crystal & space group & functional & heat of formation [eV/atom] & expt. \\
\hline
Li2SiO3 & Cmc21 & GGA-PBE & -2.53 & formation enthalpy -1648.1 kJ/mol (298 K) \\